Simulation summary

We ran r2SCAN on PtMnZr in No. 129 (remark: not the ground state) and found that its magnetic moment is 1.52 μB/atom.